DFT results

When the (110) surface of monoclinic Ga2Si2O7 in C2/m, #12 (d_slab = 4.8 Å) is calculated with HISS, the calculated smallest direct gap is 6.041 eV.

When the (110) surface of PdTl2Cl6 in Fm-3m (13.7 Å film) is calculated with hybrid DFT (HSE06), the calculated smallest direct gap is 2.372 eV.

We ran HISS on SrCa4O5 in C2/m and found that its calculated smallest direct gap is 6.341 eV and its hole effective mass (harmonic mean over directions) is 0.878 m0.

When the (010) surface of PbTiO3 in C2/m (3.8 Å film) is calculated with hybrid DFT (HSE06), the calculated smallest direct gap is 4.464 eV.

We ran rev-vdW-DF2 on the (110) surface of BaCa3Se4 in P4/mmm (9.2 Å film) and found that its calculated smallest direct gap is 2.099 eV.

We ran DFT-PBEsol on the (110) surface of CuGa2AsSe2 in Cmc21 (11.9 Å film) and found that its calculated smallest direct gap is 0.669 eV.

When the (010) surface of monoclinic InSeO3F in P21/m, #11 (d_slab = 10.2 Å) is calculated with hybrid DFT (HSE06), the calculated smallest direct gap is 5.119 eV.

We ran DFT (LDA) on the (001) surface of tetragonal K5AuI4 in I4/mmm, #139 (d_slab = 17.3 Å) and found that its calculated smallest direct gap is 3.012 eV.

We ran DFT (r2SCAN) on the (100) surface of orthorhombic Cd3Se2Te in Imm2, #44 (d_slab = 13.2 Å) and found that its calculated smallest direct gap is 1.584 eV.

When orthorhombic In3P2As in Pmn21, #31 is calculated with hybrid DFT (HSE06), the calculated smallest direct gap is 0.910 eV.

We ran HISS on the (001) surface of Rb2PdH2 in I4/mmm (12.7 Å film) and found that its calculated smallest direct gap is 2.286 eV.

When the (100) surface of LaSe2 in Immm (8.6 Å film) is calculated with DFT (LDA), the calculated smallest direct gap is 0.892 eV.

We ran hybrid DFT (HSE06) on the (100) surface of tetragonal RbNbAsO5Cl in P4/nmm, #129 (d_slab = 10.0 Å) and found that its calculated smallest direct gap is 4.606 eV.

We ran hybrid DFT (HSE06) on a 2D form of monoclinic TlHCl2 in P21/m, #11 (3L) and found that its calculated smallest direct gap is 4.269 eV.

We ran HISS on orthorhombic PbN3Br in Pnma, #62 and found that its calculated smallest direct gap is 4.178 eV and its hole effective mass (harmonic mean over directions) is 0.693 m0.

We ran optPBE-vdW on the (100) surface of tetragonal In4AlP4As in I-4m2, #119 (d_slab = 4.1 Å) and found that its calculated smallest direct gap is 1.604 eV.